Simulation summary

CoInSb (space group No. 216) by DFT-HSE06 → lowest optical phonon frequency at Γ (imaginary shown as negative) 141.9 1/cm
HfSiO<sub>4</sub> (space group No. 186) by DFT-r2SCAN → lowest optical phonon frequency at Γ (imaginary shown as negative) 12.85 1/cm
L12 HfPt<sub>3</sub>, -0.75% biaxial strain parallel to (001) by SevenNet-0 (machine-learned potential) → lowest optical phonon frequency at Γ (imaginary shown as negative) 48.59 1/cm
ZrVSn (space group I4/mmm) by DFT-r2SCAN → lowest optical phonon frequency at Γ (imaginary shown as negative) 94.31 1/cm
CsBe<sub>4</sub>P<sub>3</sub> (space group No. 123) by DFT-PBEsol → lowest optical phonon frequency at Γ (imaginary shown as negative) 74.34 1/cm
In<sub>4</sub>NP<sub>2</sub>As (space group No. 115) by DFT-r2SCAN → lowest optical phonon frequency at Γ (imaginary shown as negative) 49.23 1/cm, κ<sub>l</sub>,avg (300 K) 19.32 W/m-K, basal-plane (⊥ c) lattice thermal conductivity at T = 300 K 20.94 W/m-K, phonon thermal conductivity along the c-axis at 300 K 16.07 W/m-K, direction-averaged lattice contribution to the thermal conductivity at 300 K with every element isotopically pure 19.35 W/m-K
RbPtO<sub>6</sub>Cl (space group No. 149), -1% strain applied along the [0001] axis by DFT-PBEsol → lowest optical phonon frequency at Γ (imaginary shown as negative) 68.85 1/cm, average high-frequency dielectric constant 5.009, directionally averaged long-wavelength refractive index 2.238, optical birefringence (extraordinary minus ordinary) -0.847
K<sub>5</sub>AuAs<sub>2</sub> (space group No. 166) by DFT-PBEsol → lowest optical phonon frequency at Γ (imaginary shown as negative) 48.96 1/cm